Q: What does PBEsol give for Hf on the Nb site (Hf(Nb)) in Al2NbTi3C2 [P3m1] (1 in 4)?
A: The near-Fermi-level density of states (DOS, window half-width ≈ 0.4 eV) is 0.396 states/eV per atom.

Q: What does PBEsol give for WRuO5 [Pmma]?
A: The near-Fermi-level density of states (DOS, window half-width ≈ 0.4 eV) is 0.259 states/eV per atom.

Q: What does LDA give for PbPt5P [P4/mmm]?
A: The near-Fermi-level density of states (DOS, window half-width ≈ 0.4 eV) is 0.380 states/eV per atom.

Q: What does LDA give for neutral interstitial O (O(i)) in Al5CuTi [R3m] (28-atom cell)?
A: The near-Fermi-level density of states (DOS, window half-width ≈ 0.4 eV) is 0.543 states/eV per atom.